{"compound": "RbSn₄S₈", "space_group": "C2/m, monoclinic", "system": "at a temperature of 300 K", "method": "r²SCAN+rVV10", "ω at 50% κph accumulation (100 nm grains) [cm⁻¹]": 70, "ω at 90% κph accumulation (100 nm grains) [cm⁻¹]": 148}
{"compound": "Sr₂CrTaO₆", "space_group": "I4/m, tetragonal", "method": "r²SCAN+U", "remark": "without LO-TO splitting", "top zone-centre optical mode [cm⁻¹]": 854}